{"formula": "CdTiSi2O7", "sg": "C2", "xc": "v2-sregTM", "calculated band gap Eg [eV]": 3.10}